DFT results

Within DFT-r2SCAN, Al-terminated θ-CuAl2(110) under a thin melt-quenched SiO2 layer deposited with about 4 extra O atoms per nm² (layer of 43 atoms per nm², mean of 2 samples, cut with its top layer 1.35 Å above the next (Al) layer, termination variant 1, 163 Å² surface cell) (remark: a learned potential made the layer) is found to have a mean Al-O bond length between added atoms and the substrate of 1.85 Å and a mean Al-Si bond length between added atoms and the substrate of 2.65 Å.